Formula & Symmetry & measured & Method & Formation energy from the elements [eV atom⁻¹] \\
\hline
Ta4CN3 & P-6m2 & - & r2SCAN meta-GGA & -1.1 \\
Rb2O (rubidium oxide) & P-3m1 & Rb2O (antifluorite, Fm-3m): formation enthalpy = -330 kJ/mol (298 K) & r2SCAN+rVV10 & -1.1 \\